Calculated properties

Ca5Fe5Mn3O24Sr3 (#1) was studied in r²SCAN+U, where its 24 component of the elastic stiffness tensor in Voigt notation equals -1.3 GPa, its 25 component of the elastic stiffness tensor in Voigt notation equals 0.1 GPa, its 26 component of the elastic stiffness tensor in Voigt notation equals -2.8 GPa, its 34 component of the elastic stiffness tensor in Voigt notation equals -1.6 GPa, its 35 component of the elastic stiffness tensor in Voigt notation equals 2.3 GPa and its 36 component of the elastic stiffness tensor in Voigt notation equals 1.5 GPa.
Within r²SCAN+rVV10 shifted to the HSE06 gap, Cs2S6ThU (#225) is found to have a refractive index in the long-wavelength limit of 2.59, an electronic dielectric constant of 6.68, a RI at 589 nm of 3.92, an optical absorption edge at 1 μm⁻¹ (direct transitions only) of 2.09 eV, a calculated onset energy in excess of the band gap Eg of 0.53 eV and an optical absorption edge at 10 μm⁻¹ (direct transitions only) of 2.13 eV.
Within DFT (r2SCAN), Ge2IrSc3 (#62) is found to have an avg. Bader charge (Sc) of 1.54 e, an avg. Bader charge (Ir) of -1.84 e and an avg. Bader charge (Ge) of -1.39 e.
Within r²SCAN+rVV10, Cd(IO3)2 (P212121) is found to have a 11 component of the elastic stiffness tensor in Voigt notation of 69.3 GPa, a 12 component of the elastic stiffness tensor in Voigt notation of 37.8 GPa, a 13 component of the elastic stiffness tensor in Voigt notation of 29.3 GPa, a 22 component of the elastic stiffness tensor in Voigt notation of 65.4 GPa, a 23 component of the elastic stiffness tensor in Voigt notation of 35.5 GPa and a 33 component of the elastic stiffness tensor in Voigt notation of 66.4 GPa.
Within r²SCAN+U+rVV10, CeI6V (#162) is found to have a saturation magnetization of 0.11 T.
Within DFT (r2SCAN), AgGa2Sr5 (#140) is found to have a resistivity × MFP, worst axis of 41.5 ×10⁻¹⁶ Ω m².
Within hybrid DFT (HSE06), At2BrRb3 (#71) is found to have a calculated bandgap of 4.1 eV.
Within DFT (r2SCAN), Ni5Pt6Ga (Immm) is found to have an EFG tensor eigenvalue Vzz for Ga of -2.34 ×10²¹ V/m², a Ga-site field-gradient asymmetry parameter of 0.29, a modulus of the gallium nuclear quadrupole coupling e²Qq/h of 9.69 MHz and a Ga NQR frequency ν_NQR (highest line) of 4.91 MHz.
Within DFT (r2SCAN), Lu5Ge3C (P63/mcm) is found to have an avg. Bader charge (Lu) of 1.59 e, an avg. Bader charge (Ge) of -1.94 e and an avg. Bader charge (C) of -2.12 e.
Cu2NbSi4V (#99) was studied in DFT (r2SCAN), where its unscreened Drude plasma frequency ħω_p equals 1.82 eV, its lowest principal unscreened plasma frequency equals 1.70 eV, its lowest volume plasmon energy Ep equals 19.91 eV, its absorptance averaged over the solar spectrum in the opaque limit equals 47 %, its luminous transmittance of a 10 nm thick film equals 16 % and its bandwidth of hyperbolic dispersion equals 0.00 eV.
Within r²SCAN+rVV10, C6H24N4O8 (#2) is found to have a hole effective mass mh* at 4° from [010] of 12 m_e.
Y3BC3 (P4/mmm) was studied in hybrid DFT (HSE06), where its calculated bandgap equals 0.0 eV.
PTeTi (#71) was studied in DFT (r2SCAN), where its distance between nearest phosphorus atoms equals 2.19 angstrom, its dNN(Ti–P) equals 2.56 angstrom and its dNN(Ti–Te) equals 2.84 angstrom.
Within DFT (r2SCAN), Al4MgPd3Sr2 (#115) is found to have an unscreened plasma frequency of 5.05 eV, an rms band velocity at the Fermi level of 5.83 ×10⁵ m/s, an electrical resistivity times electron MFP of 11.6 ×10⁻¹⁶ Ω m², a minimum plasma frequency of 3.63 eV, a max. plasma freq. of 5.63 eV and a figure of merit ρλ along the optimal transport axis of 9.31 ×10⁻¹⁶ Ω m².
Within DFT (r2SCAN), Ru2Rh9Pt (P4/mmm) is found to have a Re εr at 633 nm wavelength of -38 and an imaginary part of the dielectric function at 633 nm of 36.
Within DFT (r2SCAN), ordered Mg3Ga0.5Al0.5 (#123) is found to have a 11 component of the elastic stiffness tensor in Voigt notation of 75.5 GPa, a 12 component of the elastic stiffness tensor in Voigt notation of 34.8 GPa, a 13 component of the elastic stiffness tensor in Voigt notation of 33.2 GPa, a 33 component of the elastic stiffness tensor in Voigt notation of 76.7 GPa, a 44 component of the elastic stiffness tensor in Voigt notation of 29.6 GPa and a 66 component of the elastic stiffness tensor in Voigt notation of 30.5 GPa.
Ti3Ge (Pm-3n) was studied in DFT (r2SCAN), where its distance between nearest titanium atoms equals 2.52 angstrom and its dNN(Ti–Ge) equals 2.82 angstrom.
Within DFT (r2SCAN), HfTi4Zn5 (P4/mmm) is found to have an unscreened plasma frequency of 1.61 eV, an rms band velocity at the Fermi level of 2.56 ×10⁵ m/s, an electrical resistivity times electron MFP of 51.6 ×10⁻¹⁶ Ω m², a minimum plasma frequency of 1.53 eV, a max. plasma freq. of 1.65 eV and a figure of merit ρλ along the optimal transport axis of 50.0 ×10⁻¹⁶ Ω m².
Within DFT (r2SCAN), TiIrGa5 (P4/mmm) is found to have a mean ε2 over 800–2500 nm (interband only, no Drude term) of 26.
Within r²SCAN+rVV10, GaS (#166) is found to have a Bader volume averaged over Ga sites of 15.5 Å^3 and a Bader volume averaged over S sites of 27.7 Å^3.
InMg3Sr2 (#166) was studied in DFT (r2SCAN), where its unscreened Drude plasma frequency ħω_p equals 4.40 eV, its lowest principal unscreened plasma frequency equals 4.08 eV, its lowest volume plasmon energy Ep equals 10.05 eV, its −ε′/ε″ (633 nm) equals 1.0, its absorptance averaged over the solar spectrum in the opaque limit equals 29 % and its luminous transmittance of a 10 nm thick film equals 44 %.
CaF5Sb (#14) was studied in r²SCAN + SOC, where its valence-band spin splitting Δv equals 0.00 meV, its valence-band linear Rashba/Dresselhaus spin-splitting coefficient equals 0.00 eV Å, its spin splitting ΔCB equals 0.00 meV and its spin-splitting parameter α of the conduction band equals 0.00 eV Å.
Within r²SCAN+rVV10, K2Pd3PtSe6 (#166) is found to have a VB1–VB2 splitting of 0.03 eV.
Within r²SCAN+U+rVV10, Ca2Cl8CrNa (#10) is found to have an energy above the convex hull of 54 meV/atom and a mass per unit volume of 2.46 g/cm³.